{"formula": "aqueous Ga-P scission with H₃PO₄ as the etching species (Ga(OH)₂(H₂O)-PH₂ cluster for GaP)", "case": "1 M etchant, 4 more waters treated explicitly, bond from the metal to the incoming group forms first", "xc": "PBE0-D3(BJ)/SMD//B3LYP-D4", "remark": "this method missed its lab check; the change with temperature is unreliable; the metal has fewer neighbors than in many solids, so may react far more easily than its film; the metal may hold too few waters; ωB97M-V's barriers on metals are below measured ones", "log10 of the Eyring rate constant per bond (s⁻¹) at 80 °C and 1 M etchant": 3.6, "log10 of the Eyring rate constant per bond (s⁻¹) at 160 °C and 1 M etchant": 5.3}
{"formula": "aqueous-phase reaction WO₂(OH)-OWO₂OH + H2C2O4 breaking the W-O bond (cluster model of WO₃)", "case": "1 M etchant, 3 more waters treated explicitly, bond from the metal to the incoming group forms first", "xc": "PBE0-D3(BJ)/SMD//B3LYP-D4", "remark": "this method missed its lab check; includes the metal's uptake of water; the metal may hold too few waters; forms with a further bridge, which can be much lower, were left out", "G_rel of the reactant complex (RC) at 25 °C, with the infinitely separated reactants set to zero [kJ/mol]": -19.3, "ΔG_TS1 relative to the sum of the isolated reactants (W–O bond making, T = 25 °C) [kJ/mol]": -5.9, "ΔG of the first intermediate (bond unbroken, new non-aqua ligand on the metal) vs. separated reactants at 25 °C [kJ/mol]": -32.3, "G_rel of intermediate 2 after coordination of a new non-water ligand to the metal and before bond cleavage (25 °C, reference: separated reactants) [kJ/mol]": -48.9, "G_rel of the 3rd TS (W-O bond-breaking step, T = 25 °C, zero at isolated reactants) [kJ/mol]": -8.2, "Gibbs free energy of the product complex relative to the separated reactants at 25 °C [kJ/mol]": -23.4}
{"formula": "BN", "sg": "F-43m", "case": "B on N's site, net spin 1 μB at charge -1 and 0 μB at charge -2", "xc": "r²SCAN", "remark": "this method missed its lab check", "(-/2-) charge transition level above the VBM [eV]": 3.28, "(-/2-) charge transition level below the CBM [eV]": 1.72}
{"formula": "2H-AlN", "case": "Be–Ge complex (Be_Al–Ge_Al), most stable configuration of each charge state", "xc": "HSE06", "remark": "the pair may not be bound; not checked against measurements", "lowest diagonal component of the elastic dipole tensor in its principal axes, for charge state -2 and a Fermi level at the valence band edge (positive if it swells the crystal) [eV]": 2.9, "intermediate principal double-force moment of the defect (elastic dipole, positive = expansive), charge -2, Fermi level at the top of the valence band [eV]": 9.7, "highest principal component of the elastic dipole tensor, P_max (charge state -2, Fermi level at the valence band maximum, positive for expansion of the host) [eV]": 9.9}
{"formula": "Cu", "sg": "Fm3̄m, cubic", "case": "substitutional Co-Mn pair (both on Cu sites), 108-site supercell, 3.57 Å apart on lattice sites 3.57 Å apart, 4 shared host neighbours, parallel moments", "xc": "r²SCAN", "remark": "not checked against measurements; a lower filling of the d orbitals may be missing", "energy cost of switching to antiparallel (antiferromagnetic) alignment of the moments [eV]": 0.010}
{"formula": "zinc-blende CdTe", "sg": "F-43m", "case": "vacancy of Te next to interstitial H, in its lowest form at each charge", "xc": "DD-r2SCAN", "remark": "not checked against measurements", "V_rel (q = +1, EF = VBM) [Å^3]": -1.1, "relaxation volume (charge state +1, electron reservoir at the CBM) [Å^3]": 12.3, "biaxial strain coefficient of the defect formation energy ((001) plane, tensile positive), lowest value over all orientations, charge state +1, Fermi energy at the valence-band edge [meV/%]": -19, "maximum dE_f/dε over defect orientations for biaxial tensile strain in the (001) plane, q = +1, EF at the VBM [meV/%]": 43, "dE_f/dε for uniaxial stress ∥ [110] (ε > 0 in tension, q = +1, EF = E_VBM, min. over orientations) [meV/%]": -11, "max. dE_f/dε over orientations (uniaxial stress ∥ [110], tensile ε > 0, q = +1, EF = E_VBM) [meV/%]": 54}
{"formula": "Si", "sg": "Fd-3m", "case": "Cd on Si's site at the Frank partial of interstitial type, Burgers vector 1/3⟨111⟩, line along ⟨110⟩, fault plane (111), core structure: 5/7 ring, with every atom fourfold, one defect per 15.4 Å of line", "xc": "r²SCAN", "remark": "this method missed its lab check", "segregation energy from the bulk (charge state -1) to the dislocation core (charge state 0), Fermi level at mid-gap, sign chosen so that positive means attraction [eV]": 2.32, "Eb to the dislocation (q = 0, Eb > 0 attractive) [eV]": 2.41}
{"formula": "CF₃C(O)CC(CF₃)O* dissociation to CF₂C(O)CC(CF₃)O* + F* at the (100) surface of rhodium", "xc": "r2SCAN+rVV10//rev-vdW-DF2", "remark": "not checked against measurements", "ΔE of reaction with adsorbates at infinite separation [eV]": -0.07}
{"formula": "RP-structured Ba₅Zr₄O₁₃", "case": "sp. gr. C2/c, zero applied stress", "xc": "GGA-PBEsol", "remark": "not checked against measurements; its symmetry isn't settled", "lowest zone-centre optical mode frequency (44-atom cell, LO–TO splitting neglected) [1/cm]": 14, "maximum optical phonon frequency at Γ (44-atom cell, LO–TO splitting neglected) [1/cm]": 785}
{"formula": "amorphous In-Ga-O with In:Ga = 3:1", "case": "O atom (bonded to 1 In and 2 Ga at 1.85 to 2.26 Å), quenched, defect-free, sample ID 7", "xc": "LAK on r2SCAN geometries", "remark": "such values missed their lab check; a learned potential made the glass", "NQCC C_Q for ¹⁷O [MHz]": 3.52}
{"formula": "Rh(CH2CHCH2)(CO)2 adsorbed on Si-terminated MnP-type RhSi(011) (axes b < a < c) precovered with 7.6 I per nm²", "case": "1.58 nm² cell", "xc": "optB88-vdW//rev-vdW-DF2", "remark": "the same calculation in rev-vdW-DF2 missed its lab check on clean surfaces; an adsorbed state may be short-lived; it binds differently on the clean surface", "change in adsorption energy relative to the clean surface (positive = weaker binding) [eV]": 1.97}
{"formula": "gas-phase proton-transfer reaction SiH₂ClOH + H₂O → SiH₂(OH)₂ + HCl", "xc": "transition-state theory with Eckart tunneling on r2SCAN-D4//ωB97X-D3(BJ)", "remark": "the same calculation in ωB97M-V missed its lab check on rates", "log₁₀ of the second-order rate constant (cm³ molecule⁻¹ s⁻¹) in the infinite-pressure limit at 100 °C": -22.9, "log₁₀ of the second-order rate constant (cm³ molecule⁻¹ s⁻¹) in the infinite-pressure limit at 200 °C": -21.0, "log₁₀ of the second-order rate constant (cm³ molecule⁻¹ s⁻¹) in the infinite-pressure limit at 300 °C": -19.7, "log₁₀ of the second-order rate constant (cm³ molecule⁻¹ s⁻¹) in the infinite-pressure limit at 400 °C": -18.8}
{"formula": "SiMe3(NHSiMe3) adsorbed on hydroxylated bixbyite In2O3(111), with 3.4 bridging OH per nm²", "case": "non-dissociative adsorption, θ = 0.56 nm⁻²", "xc": "r2SCAN+rVV10", "length of the shortest N-H···O H-bond, measured from the adsorbate H atom to the acceptor [Å]": 1.98, "maximum change in N–H bond length upon adsorption [Å]": 0.017, "maximum change in Si–C bond length upon adsorption [Å]": 0.012}
{"formula": "amorphous Ta₂O₅ with a surface OH density of 4.7 nm⁻²", "case": "O atom (in C2H6AlO; bonded to H and Al) of the adsorbed product of the step O-AlEt2* + H2O → O-AlEt(OH)* + C2H6 (earlier: AlEt3 monomer binds at O-H and loses Et as C2H6), coverage 0.79 × 10¹⁴ cm⁻²", "xc": "PBEsol ΔSCF on r2SCAN+rVV10 geometries", "remark": "its lab check passed, but had no case like this; one small patch, and a learned potential made the glass; the surface is metastable, as it has a lower form; the product may have lower forms", "O 1s BE (vs. E_vac of the adsorbate-free surface, one-point calibration to experiment) [eV]": 535.14, "O 1s BE shift from the substrate signal [eV]": -0.20}
{"formula": "interstitial H near the interfaces of HfO₂ on an interfacial SiO₂ layer on Si(001)", "case": "1.3 Å into the amorphous SiO2 from interface 1, the upper (001) face of Si against SiO2, bonded to 1 Si at charge +1, bonded to 1 Si at charge -1, Fermi level at the VBM of Si, against H2 molecules", "xc": "HSE06", "remark": "one site in one model; not checked against measurements", "formation energy (q = -1) [eV]": 1.30}
{"formula": "BAs", "sg": "F4̄3m, cubic", "case": "N_As at the As core of the 30° Shockley partial dislocation, Burgers vector 1/6⟨112⟩, line along ⟨110⟩, glide plane (111), core structure: glide set, with its core atoms paired along the line, one defect per 13.5 Å of line", "xc": "r²SCAN", "nearest-neighbor distance of N in bulk, q = 0 [Å]": 1.72, "Löwdin atomic charge on N in the bulk (q = 0) [e]": -0.29, "bulk defect relaxation volume (q = 0) [Å^3]": -18.4}
{"formula": "InAl₃P₄", "sg": "P4̄3m, cubic", "case": "Bi substitutional on P, alloy with ordered site occupancies", "xc": "r2SCAN with HSE06 band edges", "zero-phonon line energy E_ZPL for capture of an electron by the defect with charge +1 [eV]": 2.04, "Franck–Condon relaxation energy on electron trapping by the +1 charge state [eV]": 0.29, "⟨ħω⟩ (e⁻ capture, initial q = +1) [meV]": 29, "lower bound on the Huang–Rhys factor S for electron capture in charge state +1": 10.0, "classical activation energy for non-radiative electron capture by a centre of charge +1 [eV]": 2.67, "emission linewidth at room temperature for electron capture by the +1 charge state [eV]": 0.30}
{"formula": "reaction Ru(CH2CHCHCH2)(PhEt)* → Ru(cyclo[C(CHCH3)CHCHCHCHCH])(CH2CHCHCH2)* + H* on Ru(0001)", "case": "PhEt: ethylbenzene", "xc": "RPBE//rev-vdW-DF2", "remark": "this method puts whole depositions too far uphill; a bond is so stretched that an adsorbate may be little more than its pieces; an adsorbate's ring lies on the surface, and has nearly left its metal", "ΔE of reaction with adsorbates at infinite separation [eV]": -0.32}
{"formula": "a-InGaZnO (In:Ga:Zn = 5:1:3)", "case": "O atom (bonded to 3 In and 1 Ga; 3.00 Å from the defect) at an O vacancy holding two H (charge 0; as two H on metals; the missing O was bonded to 2 In and 2 Zn; nearest metals In at 2.1 Å, Zn at 2.3 Å, In at 2.4 Å, Zn at 2.6 Å and Zn at 3.7 Å)", "xc": "r²SCAN", "remark": "not checked against measurements; a learned potential made the glass; with the core hole its sign may differ", "initial-state contribution to the O 1s binding energy shift from the average over O atoms in the defect-free film [eV]": -0.27, "ΔEB(O 1s, initial state) with respect to the same site in the defect-free cell [eV]": 0.04}
{"formula": "In-on-Si substitutional defect near the amorphous SiO₂/amorphous InGaZnO₄ heterointerface", "case": "a-SiO₂ side, 2.1 Å from interface 2, site with 4 O nearest neighbors", "xc": "TASK", "remark": "one site in one model; one charge is only metastable; includes a wider rearrangement of the stack; not converged with the cell's size; the same calculation in HSE06 missed its lab check", "0/-1 CTL referenced to the VBM of amorphous InGaZnO₄ [eV]": -0.13}
{"formula": "amorphous In-Zn-O with In:Zn = 1:5", "case": "60 Zn atoms, quenched, defect-free, sample ID 6", "xc": "r2SCAN with semicore states", "remark": "such values missed their lab check; a learned potential made the glass", "average magnitude of the ⁶⁷Zn quadrupole coupling constant C_Q over all Zn atoms [MHz]": 21.7, "average magnitude of C_Q(⁶⁷Zn) for the 5 Zn atoms bonded to 3 O [MHz]": 52.6, "average magnitude of C_Q(⁶⁷Zn) for the 50 Zn atoms bonded to 4 O [MHz]": 19.5, "average magnitude of C_Q(⁶⁷Zn) for the 5 Zn atoms bonded to 5 O [MHz]": 13.6}
{"formula": "HCOO adsorbed on Mo(110) already carrying 1.7 C₆H₆ adsorbates per square nanometre", "case": "slab cell with a surface area of 1.75 nm²", "xc": "RPBE//rev-vdW-DF2", "remark": "the same calculation in rev-vdW-DF2 missed its lab check on clean surfaces; the clean surface's cell may differ in width", "change in adsorption energy relative to the clean surface (positive = weaker binding) [eV]": 0.14}
{"formula": "N,F-codoped polar orthorhombic HfO₂ (Pca2_1) with N on 1.56% and F on 1.56% of the anion sites", "case": "zero stress, Hf₃₂O₆₂NF supercell, homogeneous polarization switching via the tetragonal phase", "xc": "LDA", "remark": "the same calculation in r2SCAN+rVV10 missed its lab check; real films switch at far lower fields", "homogeneous-switching coercive field from the path's steepest slope, forward [MV/cm]": 19.0, "homogeneous-switching coercive field from the path's steepest slope, backward [MV/cm]": 17.8}
{"formula": "amorphous SiO₂ surface with 4.1 OH groups per nm²", "case": "band of the N-C stretch of CH2 bonded to C and N (mixed with the rock of CH3 bonded to C; C-C stretch of CH3 bonded to C; the 3rd highest in wavenumber of 3 such; one mode per cell) at the reacting site before the step O-H* + O-Hf(NEtMe)3* → (O)2Hf(NEtMe)2* + HNEtMe (earlier: Hf(NEtMe)4 binds at O-H and loses NEtMe as HNEtMe), 1.5 nm² per periodic cell", "xc": "r2SCAN+rVV10", "remark": "one small patch, and a learned potential made the glass", "mean bond length ⟨r⟩ of the stretching bonds [Å]": 1.463, "Cartesian interatomic force constant along the bond [eV/Å²]": 18.2, "contribution of the assigned motion to the band [%]": 24}
{"formula": "C3≡Si• dangling bond near the SiO₂/4H-SiC(112̄0) interface", "case": "0.8 Å into the 4H-SiC from interface 1, total charge 0, reaction: Si-H + H′2 → Si-H′ + HH′", "xc": "HISS", "remark": "one path at one site in one model; an end point may not be fully relaxed; the same calculation in HSE06 missed its lab check", "initial-state energy relative to the isolated neutral passivated site and gas-phase H₂ [eV]": 0.07, "relative energy of the transition structure (zero: neutral passivated defect alone + gaseous H₂) [eV]": 2.85}
{"formula": "thermal ALD cycle Ru(CO)₅ → purge → Al(CH₃)₂Cl → purge → H₂ → purge for RuAl on the Al-terminated (100) surface of RuAl", "case": "doses: 10 Pa for 2 s then 100 Pa for 10 s then 100 Pa for 10 s, with 5 s purges", "xc": "a mean-field microkinetic model on r2SCAN+rVV10//rev-vdW-DF2 (worse than guessing on published processes)", "remark": "this model missed its lab check; growth from the precursor alone may be false; the model has no sink for the precursor's carbon, so any that stays limits growth; the cycles deposit an excess of the co-reactant's metal, with solid Al2O3 favoured; the co-reactant alone keeps depositing its own metal", "net Ru loading per cycle at T = 400 °C [atoms/nm²]": 0.0089}
{"formula": "Co in place of Sc at the Al₃Sc(111)/2L graphene coincidence interface", "case": "interfacial area of 0.87 nm² per solute, 3:16 surface-cell matching, rotated 30°, strains of 1.8% and 1.8% applied to the graphene", "xc": "r2SCAN+rVV10", "remark": "not checked against measurements; an idealized interface, with no sites tried inside the graphene", "segregation energy at the most stable site, relative to a substitutional site in bulk Al₃Sc (negative = favorable segregation) [eV]": -0.77}
{"formula": "interstitial H near the interface of SiO2 on Si0.75Ge0.25(110) strained to Si", "case": "9.5 Å into the Si0.75Ge0.25 from interface 2, bonded to 2 Si at charge +1, bonded to 1 Si at charge -1", "xc": "HSE06", "remark": "one site in one model; this method missed its lab check", "isotropic part of the 29Si hyperfine tensor at the atom with the largest spin, charge state 0 [MHz]": -127.2}
{"formula": "the gas-phase protolysis TiCpCl3 + HBr → TiCpBrCl2 + HCl", "xc": "transition-state theory with Eckart tunneling on ωB97M-V//ωB97X-D3(BJ)", "remark": "this method missed its lab check on rates", "log10 of the per-collision reaction probability at 100 °C in the high-pressure limit": -13.6, "log10 of the per-collision reaction probability at 200 °C in the high-pressure limit": -11.8, "log10 of the per-collision reaction probability at 300 °C in the high-pressure limit": -10.6, "log10 of the per-collision reaction probability at 400 °C in the high-pressure limit": -9.7}
{"formula": "beta-Si₃N₄", "case": "Tc substitutional on Si, charge +1, spin 1, about Cs symmetry, nucleus: Si with 4 N at 1.71 to 1.75 Å, 3.13 Å from the atom with the most spin", "xc": "DD-PBE0 on HSE06 geometries", "remark": "the isotropic part lacks core polarization", "isotropic part of the ²⁹Si hyperfine tensor [MHz]": -6.71, "anisotropic ²⁹Si hyperfine constant b (A∥ = a + 2b) [MHz]": -1.11}
{"formula": "Ge(110) surface with each topmost Ge atom bonded to one H atom", "case": "etch step (*Ge)(*GeH)2Ge• + CH3Cl(g) → (*Ge)(*GeH)2GeCl + CH3(g) (the dangling bond taking Cl from CH3Cl), A_cell = 1.36 nm²", "xc": "RPBE//r2SCAN+rVV10", "remark": "r2SCAN+rVV10 missed its lab check on barriers; semilocal DFT tends to lower or remove radicals' barriers", "activation energy from the adsorbed state [eV]": 0.58, "TS energy relative to isolated reactants [eV]": 0.67, "reverse barrier from the adsorbed products [eV]": 0.28, "overall Ea (max. rise from any state to a later one, incl. desorption) [eV]": 0.67}
{"formula": "glassy InGaZnO₄", "case": "H atom (neighbours In at 1.79 Å (which has 4 O), In at 2.30 Å (4 O); nearest O at 2.61 and 2.76 Å) at an O vacancy with one H 2.3 Å away (charge -1; as H on metal; the missing O was bonded to 3 In and 1 Ga; the metals nearest to the vacant site are In at 1.9 Å, In at 1.9 Å, Ga at 2.1 Å, In at 2.6 Å and Ga at 3.6 Å)", "xc": "r²SCAN", "remark": "such values missed their lab check, which had only other elements; a learned potential made the glass; it may ionize in a larger cell; metals trap two of the electrons, and in HSE06 such forms are almost never as stable as charge +1", "electric quadrupole coupling constant C_Q of the ²H nucleus [MHz]": 0.050, "asymmetry ηQ of the quadrupole coupling tensor": 0.21}